{"compound": "YbPtSb", "space_group": "F-43m", "system": "(110) surface, 4.6 Å film", "method": "PBEsol", "work function φ [eV]": 3.34}
{"compound": "monoclinic Ni3PdCo(010) surface", "space_group": "#8", "system": "slab thickness = 7.6 Å", "method": "PBEsol", "work function φ [eV]": 4.60}
{"compound": "monoclinic MnCr5(110) surface", "space_group": "#12", "system": "slab thickness = 10.6 Å", "method": "PBEsol", "work function φ [eV]": 4.10}
{"compound": "LuCuAs2", "space_group": "P4/nmm", "system": "(100) surface, 9.5 Å film", "method": "rev-vdW-DF2", "work function φ [eV]": 4.64}
{"compound": "tetragonal Pt8Ge(001) surface", "space_group": "#139", "system": "slab thickness = 5.9 Å", "method": "PBEsol", "work function φ [eV]": 5.68}
{"compound": "orthorhombic AlPt3Fe2(010) surface", "space_group": "#65", "system": "slab thickness = 17.5 Å", "method": "HISS", "work function φ [eV]": 4.69}
{"compound": "tetragonal Al2AuSc3(110) surface", "space_group": "#123", "system": "slab thickness = 12.0 Å", "method": "r2SCAN+SOC", "work function φ [eV]": 3.93}
{"compound": "orthorhombic Ru2WNbTa2(100) surface", "space_group": "#65", "system": "slab thickness = 4.4 Å", "method": "PBEsol", "work function φ [eV]": 4.45}
{"compound": "orthorhombic Al5Co6Ta(010) surface", "space_group": "#65", "system": "slab thickness = 6.1 Å", "method": "PBEsol", "work function φ [eV]": 4.99}
{"compound": "tetragonal ordered Ta0.2Nb0.8Mo(110) surface", "space_group": "#123", "system": "slab thickness = 9.0 Å", "method": "BEEF-vdW", "work function φ [eV]": 4.62}
{"compound": "ReAl12", "space_group": "Im-3", "system": "(001) surface, 3.7 Å film", "method": "HSE12s", "work function φ [eV]": 4.20}
{"compound": "monoclinic NiNb2Ge2(100) surface", "space_group": "#12", "system": "slab thickness = 8.6 Å", "method": "r2SCAN", "work function φ [eV]": 4.28}
{"compound": "cubic PdScMg2(110) surface", "space_group": "#216", "system": "slab thickness = 4.7 Å", "method": "r2SCAN", "work function φ [eV]": 3.76}
{"compound": "hexagonal Hf2CSb(11-20) surface", "space_group": "#194", "system": "slab thickness = 8.4 Å", "method": "r2SCAN+SOC", "work function φ [eV]": 4.07}
{"compound": "Rh4RuHf5", "system": "(110)-oriented slab, thickness ≈ 9 Å", "method": "r2SCAN", "work function φ [eV]": 4.13}
{"compound": "rhombohedral Bi2AuSb(10-10) surface", "space_group": "#166", "system": "slab thickness = 3.7 Å", "method": "HSE06", "work function φ [eV]": 4.39}
{"compound": "hexagonal Pd2AsTe(11-20) surface", "space_group": "#187", "system": "slab thickness = 7.9 Å", "method": "PBEsol", "work function φ [eV]": 4.83}
{"compound": "trigonal Ni2ZrLaGe2(11-20) surface", "space_group": "#164", "system": "slab thickness = 4.2 Å", "method": "rev-vdW-DF2", "work function φ [eV]": 3.88}
{"compound": "tetragonal Zn5Pd4Hf(110) surface", "space_group": "#123", "system": "slab thickness = 4.4 Å", "method": "PBEsol", "work function φ [eV]": 4.54}
{"compound": "Hf2TiIrO8", "system": "(010) film, about 10 Å thick ({110} on the underlying tetragonal axes), with S for the outermost O", "method": "LDA", "remark": "doubtful", "work function φ [eV]": 5.94}
{"compound": "Ca", "system": "(0001) film, about 13 Å thick, with La for the outermost Ca", "method": "r2SCAN", "work function φ [eV]": 2.94}
{"compound": "monoclinic Zn3Au2Sc2(100) surface", "space_group": "#12", "system": "slab thickness = 4.4 Å", "method": "PBEsol", "work function φ [eV]": 3.73}
{"compound": "TaRu2In", "space_group": "P4/mmm", "system": "(110) surface, 6.7 Å film", "method": "r2SCAN+rVV10", "work function φ [eV]": 4.72}
{"compound": "monoclinic AuV(100) surface", "space_group": "#11", "system": "slab thickness = 8.2 Å", "method": "PBEsol", "work function φ [eV]": 4.62}
{"compound": "MoSn5", "space_group": "I4/mcm", "system": "(100) surface, 7.1 Å film", "method": "PBEsol", "work function φ [eV]": 4.38}
{"compound": "MoSi2-type AlAu2(101) surface", "system": "slab thickness = 12.4 Å", "method": "MS0", "work function φ [eV]": 4.77}
{"compound": "ScNiP", "space_group": "Pnma", "system": "(001) surface, 10.5 Å film", "method": "HSE06", "work function φ [eV]": 2.70}
{"compound": "WAg2Se4", "system": "W-site vanadium in a sheet, site fraction 1/4", "method": "r2SCAN+rVV10", "work function φ [eV]": 5.59}
{"compound": "hexagonal PuCl3(0001) surface", "space_group": "#176", "system": "slab thickness = 6.2 Å", "method": "r2SCAN", "remark": "doubtful: the cell isn't fully relaxed", "work function φ [eV]": 5.15}
{"compound": "La3RuSn", "space_group": "P21/m", "system": "(010) surface, 7.2 Å film", "method": "EV93", "work function φ [eV]": 1.91}
{"compound": "rhombohedral Ni2Co3(10-11) surface", "space_group": "#166", "system": "slab thickness = 8.5 Å", "method": "PBEsol", "work function φ [eV]": 4.74}
{"compound": "tetragonal Y2Sc2CSn2(100) surface", "space_group": "#139", "system": "slab thickness = 11.2 Å", "method": "PBEsol", "work function φ [eV]": 3.49}